First-principles data

C4H7N3O [P21/c] / r2SCAN+rVV10 shifted to the HSE06 gap / refractive index at 589 nm (along b): 1.58 / refractive index at 589 nm (along a): 1.65 / refractive index at 589 nm (perpendicular to the ab plane): 1.75
RaPb$_3$F$_8$ [I4/mmm, no. 139] / r2SCAN meta-GGA / hole mass (in the ab plane): 6.2 m_e / hole mass (along c): 5.2 m_e